Calculated properties

We ran HSE06 on r²SCAN geometries on Ge (Fd-3m) with Sb on 1.85% of the Ge sites (8.1×10²⁰ cm⁻³) (periodic array of neutral dopants, at the undoped r2SCAN lattice, no spin-orbit coupling, conduction band edge taken at L) (remark: this method missed its lab check; the band edge that is followed isn't the host's outermost in this method) and found that its calculated bandgap shift of the undoped host with the same number of added electrons and a uniform compensating background is -0.035 eV.

When the P21/c monoclinic phase of ZrO2 with Lu dopants on 12.5% of cation sites and Ta co-dopants on 12.5% (σ = 0, single SQS configuration, Zr24Lu4Ta4O64) is calculated with r²SCAN (remark: not checked against measurements), the average high-frequency dielectric constant ε∞ is 4.85.

We ran transition-state theory on ωB97M-V//r²SCAN+rVV10 on H2 adsorbed on a full inhibitor layer of (dimethylamino)trimethylsilane (bound by SiMe3(NMe2) + H* → SiC3H9* + C2H7N; 2.8 per nm²) on amorphous SiO2 with 4.1 OH/nm² (supercell area of 1.45 nm²) (remark: r2SCAN+rVV10 missed its lab check on layers' densities and losses; one patch of a glass that a learned potential made; the slab has a lower form) and found that its log10 of the molecular desorption rate constant in s⁻¹ at 150 °C is 11.7, its log10 of the molecular desorption rate constant in s⁻¹ at 250 °C is 11.7, its log10 of the molecular desorption rate constant in s⁻¹ at 350 °C is 11.6 and its log10 of the molecular desorption rate constant in s⁻¹ at 450 °C is 11.5.

When the reaction Si2H6(g) → Si2H5* + H* (dissociative adsorption; Si2H5 goes to the Sb atom and H to the Si atom) at the two atoms of one dimer (bare Si and bare Sb) on bare Si(001)-2×1 surface (surface supercell of 2.36 nm²) is calculated with rev-vdW-DF2//r²SCAN+rVV10 (remark: not checked against measurements), the adsorption energy before reaction, E(adsorbed) − E(separated) is -0.60 eV and the reaction energy for the lowest-energy site found, from separated reactants to product is -0.91 eV.

We ran CCSD(T)//PBE0-D3(BJ) on the gas-phase reaction CHBr3 → CHBr2 + Br and found that its bond dissociation enthalpy (BDE) at 298 K is 249.4 kJ/mol.

When pseudomorphic Ti on Pt(110) is calculated with RPBE (remark: the same calculation in r2SCAN+rVV10 missed its lab check on wetting; the program warned about an electronic state), the energy cost per atom of growing monolayer 3 from strain-free bulk metal is -0.25 eV and the energy of the substrate-capped first monolayer relative to the uncapped overlayer, per film atom is -0.81 eV.

We ran r²SCAN on hexagonal GaN (gallium nitride) (space group P6_3mc) (hexagonal wurtzite, stretched by the same strain along both axes in (11-20), thickness unconstrained) (remark: not checked against measurements; in r2SCAN an instability sets in before the peak) and found that its theoretical biaxial strength at the first true-stress peak is 34.7 GPa, its biaxial ε_eng at σ_peak is 16 % and its ideal-strength-to-biaxial-modulus ratio is 0.087.

We ran r²SCAN on HSE06 geometries on Cu at an interstitial site in sapphire (Al2O3) (charge +2, spin 1/2, about Ci symmetry, nucleus: Al with 6 O at 1.82 to 2.07 Å, 3.7 Å from the atom with the most spin, mean of 4 alike) (remark: the isotropic part lacks core polarization) and found that its isotropic hyperfine parameter a for ²⁷Al is 2.04 MHz and its ²⁷Al anisotropic hyperfine constant b (A∥ = a + 2b) is 0.78 MHz.

We ran HSE on interstitial Co in 4H-SiC (space group P63mc) (net spin 2 μB at charge +1 and 1 μB at charge 0, in a metastable form at charge +1) (remark: one charge is never the lowest (negative U); from an extrapolated curve; such barriers missed their lab check, and real ones can be far lower) and found that its classical electron capture barrier at charge +1 from the configuration coordinate diagram is 0.93 eV and its classical hole-capture energy barrier from the crossing of the configuration-coordinate curves, initial charge 0 is 1.05 eV.

We ran RPBE ΔSCF on r²SCAN+rVV10 geometries on an S atom (in C2H5S; bonded to C, and to 2 Ru of the surface) of reacted EtSH (split into C2H5S (on Ru) and H (on Ru)) on clean RuAl(110) surface (surface concentration Γ = 1.00 nm⁻²) (remark: not checked against measurements; other products may be lower) and found that its core-level S 2p3/2 binding-energy shift (relative to S bonded to H and C in gaseous EtSH, after adding the adsorbate-free surface's work function) is -2.29 eV.

We ran r²SCAN-D4//ωB97X-D3(BJ) on the gas-phase dissociative ionization e⁻ + GeCl3(NMe2) → GeCl3⁺ + NMe2 + 2 e⁻ (remark: not checked against measurements) and found that its 0 K thermochemical threshold energy is 11.34 eV.

We ran r²SCAN on a vacancy of O next to a vacancy of Y in cubic Y2O3 (space group Ia-3) (charge -1, on the Y site with 6 O at 2.25 to 2.33 Å) and found that its Y Bader charge (one atom, 4.3 Å from the defect center) is 2.20 e and its Y Bader charge (one atom, 4.4 Å from the defect center) is 2.20 e.

We ran PBE0-D3(BJ) on gaseous CoCl2(C2H4) and found that its energy of the broken-symmetry doublet relative to the quartet is 69.3 kJ/mol.

When an isolated pair of neutral Si and I atoms (lowest electronic state found, relative to the separate atoms) is calculated with scalar-relativistic PBE0 (remark: not checked against measurements), the interatomic potential energy U(r) at r = 2 Å is -1.282 eV and the interatomic potential energy U(r) at r = 2.2 Å is -2.873 eV.

We ran r²SCAN+rVV10//rev-vdW-DF2 on SiO on Al-terminated Al3Ti(110) (remark: the same calculation in rev-vdW-DF2 missed its lab check on binding energies; some starts fell apart, so it may be short-lived) and found that its harmonic-oscillator adsorption free energy at 10 Pa, 200 °C is -1.61 eV, its harmonic-oscillator adsorption free energy at 10 Pa, 300 °C is -1.36 eV and its harmonic-oscillator adsorption free energy at 10 Pa, 400 °C is -1.11 eV.

We ran r²SCAN+rVV10 on Ca-Ti co-doped wurtzite AlN with 8.33% Ca and 8.33% Ti on the cation sites (film orientation (0001), -3% biaxial strain, Al40Ca4Ti4N48 simulation cell, one quasi-random structure) and found that its N effective coordination number is 3.7 and its average bond distance of N to its bonded neighbors is 1.880 Å.

When Cu in place of one Co atom 1.9 Å below the Co/Si-terminated CoSi2(110) surface is calculated with RPBE on rescaled rev-vdW-DF2 geometries (remark: the same calculation in rev-vdW-DF2 missed its lab check on pure metals), the energy to replace one cobalt atom with copper, using solid copper and ferromagnetic solid cobalt as reservoirs is 1.34 eV and the energy of the impurity at this site relative to the same kind of site 3.8 Å deep (negative means more stable here) is -0.08 eV.

When a freestanding 4.04 nm thick membrane with (100) surface orientation, made of cubic Ir (space group Fm-3m) (21-layer slab) is calculated with RPBE on rescaled r²SCAN geometries (remark: a lower magnetic state may have been missed), the density of states at the Fermi level is 1.00 states/(eV atom).

We ran r²SCAN-D4/SMD//B3LYP-D4 on the wet chemical oxidation of the Ga-As bond in GaAs (cluster model Ga(OH)2(H2O)-AsH2) by aqueous Br2 (with 3 extra water molecules treated explicitly, 1 mol L⁻¹ etchant, oxidation via a multistep mechanism) (remark: this method missed its lab check; the change with temperature is unreliable; rough, as its top isn't a saddle; the metal has fewer neighbors than in many solids, so may react far more easily than its film; the metal may hold too few waters; ωB97M-V's barriers on metals are below measured ones) and found that its decadic logarithm of the Eyring–Polanyi rate per bond in s⁻¹ at 80 °C with etchant at 1 mol dm⁻³ is 10.5.

We ran HSE on LiPtAl2 (space group Fm-3m) (r2SCAN structure) and found that its product of bulk resistivity and electron mean free path, ρ₀λ, for constant mean free path is 10.7 ×10⁻¹⁶ Ω m².

We ran HSE on a defect pair of H at an interstitial site and a vacant Mg site in periclase (MgO) (energetically preferred configuration in each charge state) (remark: not checked against measurements) and found that its change in charged-state formation energy at EF = VBM, q = -1, hydrostatic ΔV/V = -1.5% is 39 meV, its change in charged-state formation energy at EF = VBM, q = -1, hydrostatic ΔV/V = +1.5% is -44 meV, its formation energy relative to the unstrained crystal at -2% biaxial strain in the (001) plane, most stable orientation, defect charge -1, Fermi energy at the valence band edge is -52 meV, its formation energy relative to the unstrained crystal at +2% biaxial strain in the (001) plane, most stable orientation, defect charge -1, Fermi energy at the valence band edge is -204 meV, its E_form(ε = -1%) − E_form(ε = 0), uniaxial σ ∥ [110], q = -1, EF = EV, lowest-energy orientation is -29 meV and its E_form(ε = +1%) − E_form(ε = 0), uniaxial σ ∥ [110], q = -1, EF = EV, lowest-energy orientation is -85 meV.

When MgAg2Zn (space group Fm-3m) is calculated with LAK (remark: not checked against measurements), the spin-summed Fermi surface area is 34.8 Å⁻², the Fermi velocity averaged over the Fermi surface is 14.5 ×10⁵ m/s and the density of states at the Fermi level is 0.250 states/(eV atom).

When a Si dangling bond (backed by three O) near the interface of SiO2 on Si0.75Ge0.25(001) strained to Si (3.6 Å into the amorphous SiO2 from interface 2, total charge 0, reaction: Si-H + HF → Si-F + H2) is calculated with RPBE (remark: one path at one site in one model; not checked against measurements), the initial-state energy EIS referenced to the isolated neutral passivated dangling bond and HF(g) is -0.03 eV, the transition-state energy ETS referenced to the isolated neutral passivated dangling bond and HF(g) is 1.52 eV and the total-energy change from separated reactants to separated products is -1.20 eV.

When Ta vacancy in amorphous Ni50Ta50 (averaged over sites) is calculated with PBEsol on r²SCAN geometries (remark: not checked against measurements; a learned potential made the glass; only 2 sites gave a value; sites were chosen for an easy hop of the host's atom), the vacancy formation energy relative to bulk Ta is 2.35 eV.

When the reaction SiH2Cl2(g) → SiHCl2* + H* (dissociative adsorption) at the two atoms of one dimer (bare Ge and bare Ge) on clean Ge(001)-2×1, strained by +1.5% in its plane (2.64 nm² cell) is calculated with HSE06-D3(BJ)//r²SCAN+rVV10 (remark: r2SCAN+rVV10 missed its lab check on barriers), the activation barrier relative to the adsorbed state is 0.58 eV, the apparent barrier referenced to separated reactants is -0.04 eV, the ΔE‡_rev is 1.76 eV and the energetic span of the reaction path (largest rise from any state to a later one) is 0.58 eV.

When the intermediate in the aqueous cleavage of the Si-O bond of Si(OSiH3)2(OCH3)-OSiH3 (a cluster model of SiO2) by F⁻ (3 further explicit waters, etchant at 1 mol/L, associative path; at this point: adduct) is calculated with B3LYP-D4/C-PCM, the Si–O distance to the leaving group is 1.679 Å, the Si-F bond length (entering group) is 1.780 Å and the angle subtended at the central atom by the added group and the leaving group is 88 °.

When a Ga atom (bonded to 4 O; 3.33 Å from the defect) at an O vacancy holding one H (charge -1; as H on metal; the missing O was bonded to 1 Ga and 2 Zn; nearest metals Ga at 1.6 Å, Zn at 2.4 Å, Zn at 2.8 Å, Zn at 3.3 Å and Ga at 3.3 Å) in amorphous InGaZnO4 with a low mass density of 5.53 g cm⁻³ is calculated with HSE06 on r²SCAN geometries (remark: such values missed their lab check; a learned potential made the glass; metals trap two of the electrons, and in HSE06 such forms are almost never as stable as charge +1), the quadrupole interaction constant C_Q of the ⁷¹Ga nucleus is -13.6 MHz.

When a defect pair of H at an interstitial site and a vacant Zr site in monoclinic ZrO2 (charge -3, atom: O with 3 Zr at 2.04 to 2.17 Å, 2.4 Å from the defect) is calculated with HSE06 ΔSCF on r²SCAN geometries (remark: such values missed their lab check), the O 1s XPS chemical shift vs. the equivalent site in the defect-free crystal is -1.29 eV and the O 1s BE shift referenced to the mean over O sites in the pristine host is -1.04 eV.

When Li adatom on a freestanding 2H-WSe2 monolayer is calculated with rev-vdW-DF2 (remark: depends on the cell's size; a carrier spreads over the cell; not checked against measurements), the neutral-state formation energy with body-centred cubic lithium as the reference phase is 0.36 eV.

When As substituting for F in fluorite CaF2 is calculated with r²SCAN with HSE06 band edges (remark: an unsure finite-size correction; the host's gap may be too narrow), the trap level Et − Ev (4+/3+) is 3.29 eV, the trap depth Ec − Et (4+/3+) is 6.15 eV, the trap level Et − Ev (3+/2+) is 3.71 eV and the trap depth Ec − Et (3+/2+) is 5.74 eV.

We ran LAK on cubic PdAsSe (space group P2_13) (relaxed using the r2SCAN functional) and found that its Sharvin conductance per unit area through the (001) plane is 0.397 ×10¹⁵ S/m², its Sharvin conductance per unit area through the (110) plane is 0.394 ×10¹⁵ S/m² and its Sharvin conductance per unit area through the (111) plane is 0.407 ×10¹⁵ S/m².

When Si-terminated NiSi2(111) with an adlayer of SiH (A = 1.15 nm²) is calculated with optB88-vdW//rev-vdW-DF2 (remark: not checked against measurements), the average formation energy per adsorbate with respect to SiH4 and H2 gases, 0.9 adsorbates/nm² is -0.07 eV, the average formation energy per adsorbate with respect to SiH4 and H2 gases, 5.2 adsorbates/nm² is -0.44 eV and the average formation energy per adsorbate with respect to SiH4 and H2 gases, 9.5 adsorbates/nm² is -0.17 eV.